{"formula": "Ag2Ga2SSe3", "sg": "C2", "xc": "DFT-PBEsol", "calculated largest spacing between adjacent energy levels near the Fermi level [eV]": 0.465, "calculated energy gap between occupied and unoccupied states [eV]": 0.465}
{"formula": "(110) CoNi₂Cu₂Al₅ surface", "sg": "P4mm", "case": "8.2 Å film", "xc": "DFT-PBEsol", "surface energy γ [J/m^2]": 1.59}
{"formula": "(110) Ti₃NbRu₄ surface", "sg": "P4/mmm", "case": "4.3 Å film", "xc": "DFT-HSE06", "remark": "doubtful", "mean density of states in a window of roughly ±0.2 eV centred on EF [states/eV per atom]": 0.499}
{"formula": "BaYbLuNiO5", "sg": "Imm2", "xc": "DFT-HSE06", "remark": "4f levels left out", "calculated Eg [eV]": 3.36}
{"formula": "K2NaYI6", "sg": "R3", "case": "S substituting for I (site 2 of 2), 1 in 18", "xc": "DFT-HSE06", "cell length a [Å]": 8.446, "unit cell dimension c [Å]": 21.33, "average bond length at the dopant site (4 nearest neighbors) [Å]": 3.090, "volumetric strain based on volume per atom [%]": -1.280}
{"formula": "(101̄0) LaRh₂NiGa₄ surface", "sg": "R3̄m", "case": "3.6 Å film", "xc": "DFT-r2SCAN", "mean NN distance [Å]": 2.449, "vertical distance between the film's topmost and bottommost nuclei [Å]": 4.359, "separation of the closest pair of atoms [Å]": 2.308}
{"formula": "YCr₂O₆", "sg": "P3̄1m", "case": "Mn substituting for Cr, 1 in 6", "xc": "DFT-r2SCAN", "mean density of states in a window of roughly ±0.4 eV centred on EF [states/eV per atom]": 0.387, "spin polarization around the Fermi energy [%]": 100, "net μ_spin per cell [μB]": 10, "largest single-site spin moment (m_max) [μB]": 2.576}
{"formula": "Nb₂WSi₆", "sg": "C222", "case": "Al substituting for Si (next to 2 Nb, 9 Si and 3 W), 4.17% Al", "xc": "DFT-PBEsol", "mean density of states in a window of roughly ±0.4 eV centred on EF [states/eV per atom]": 0.325}
{"formula": "HfZrTaS₆", "case": "P substituting for S (next to 1 Hf and 2 Zr) in a sheet, 1 in 18", "xc": "DFT-r2SCAN", "remark": "doubtful", "mean density of states in a window of roughly ±0.4 eV centred on EF [states/eV per atom]": 0.305}
{"formula": "Ag2ZnSnS3Te", "sg": "P1", "case": "Cl substituting for Te, 1 in 5", "xc": "DFT-r2SCAN", "calculated largest spacing between adjacent energy levels near the Fermi level [eV]": 0.619, "calculated energy gap between occupied and unoccupied states [eV]": 0.029}
{"formula": "Na₂AgP", "sg": "Cmcm", "case": "neutral H in an interstitial position, 32-atom cell, from the pure elements", "xc": "SevenNet-0 (machine-learned potential)", "defect formation energy [eV]": -0.02}
{"formula": "(110) Pd₅Ag₃ surface", "sg": "Fmmm", "case": "6.8 Å film", "xc": "DFT-r2SCAN", "calculated Eg [eV]": 0.00}